DFT results

amorphous HfO2 with 6.7 OH per nm², reaction HfCl4 → HfCl3* + Cl* at a full inhibitor layer of hexafluoroacetylacetone (enol) (bound by Hhfac + OH* → C5HO2F6* + H2O; 2.5 per nm²), less one molecule per cell,, 1.19 nm² cell, gas at 10 Pa by transition-state theory on rev-vdW-DF2//r²SCAN+rVV10 (remark: not checked against measurements; one patch of a glass that a learned potential made; the reference layer relaxed to a lower form; with estimated vibrations) -> Arrhenius activation energy of the reaction from the adsorbed state (250 °C) 0.44 eV, log10 of the rate constant of the reaction from the adsorbed state in s⁻¹ (250 °C) 7.8, log10 of the reverse rate constant in s⁻¹ (250 °C) 5.5, log10 of the forward rate per site in s⁻¹, ignoring the reverse reaction (250 °C) 4.0
non-crystalline SiO₂ with 4.1 surface OH groups per square nanometer, reaction C6H6O3P* + H* → PhPO3H2 at a full inhibitor layer of phenylphosphonic acid (bound by PhPO3H2 + OH* → PC6H6O3* + H2O; 3.4 per nm²), lateral cell area: 1.45 nm² by r²SCAN+rVV10 (remark: this method missed its lab check on layers' densities and losses; one patch of a glass that a learned potential made; the slab has a lower form) -> reaction energy (to the adsorbed products) 2.26 eV, reaction energy (to the separated products) 3.72 eV, desorption energy of the gaseous product 1.46 eV
bare TiN(100), reaction C5HF6O2* + H2 → Hhfac + H* at a full inhibitor layer of hexafluoroacetylacetone (enol) (bound by Hhfac → C5HO2F6* + ½ H2; 2.8 per nm²), 1.78 nm² cell by rev-vdW-DF2//r²SCAN+rVV10 (remark: r2SCAN+rVV10 missed its lab check on layers' densities and losses; its electronic state is in doubt; other bonds change too) -> reaction energy (from the separated reactants to the separated products) 2.21 eV
clean ruthenium (101̄0) surface, inhibitor layer of aniline (bound by aniline → C6H6N* + ½ H2), lateral cell area: 0.92 nm² by r²SCAN+rVV10 (remark: this method missed its lab check on layers' densities and losses; this form may be reached only by further steps) -> saturation coverage (until sites run out or further molecules gain over 2.0 eV less than the first) 3.3 molecules per nm²
clean tungsten (110) surface, tetrakis(dimethylamido)hafnium adsorbed on a full inhibitor layer of acetone (bound by acetone → C3H5O* + ½ H2; 4.7 per nm²), lateral cell area 1.48 nm², under 10 Pa of gas by transition-state theory on optB88-vdW//r²SCAN+rVV10 (remark: not checked against measurements; with estimated vibrations) -> log10 of the equilibrium fractional coverage by the intact molecule, ignoring reactions (250 °C) -6.9
β-Si3N4(0001) with 6.0 OH and 6.0 NH per nm², carrying the product of O-H* + Ru(PhEt)(Et-chd) → O-Ru(PhEt)(Et-chd·H)*, reaction Ru(PhEt)(Et-chd·H)* + H2 → RuH(PhEt)(Et-chd·H)* + H* (with that H on an atom that held the fragment), lateral cell area: 1.50 nm² by r²SCAN+rVV10 (remark: not checked against measurements; a lower path may exist; the slab has a lower form) -> activation barrier (from the adsorbed state) 0.85 eV, transition-state energy (relative to the separated reactants) 0.77 eV